PBEsol+DMFT predicts that Ta2W4Mo (space group R-3m) has a largest lasting magnetic moment of any d shell in the paramagnetic regime of 0.000 μB, a largest unscreened (instantaneous) d-shell local moment of 1.705 μB and a quasi-particle mass in units of the bare band mass of 1.011.